Calculated properties

| Compound | Symmetry | Functional | Energy of formation [eV per atom] |
|---|---|---|---|
| tetragonal SrFe₂As₂ | I4/mmm | PBEsol | -0.60 |